Computed values

The (001) surface of Ni3Pt4Sn (I4/mmm) (ending in half a plane of NiSn over 2 Pt) was studied in DFT-r2SCAN, where its work function φ equals 4.46 eV.

V_Ca in ordered Sr0.5Ca0.5F2 (R-3m, No. 166) was studied in r2SCAN with HSE06 band edges (remark: further charges may be stable), where its free-to-bound emission linewidth at 300 K (electron capture in charge state -1) equals 1.01 eV.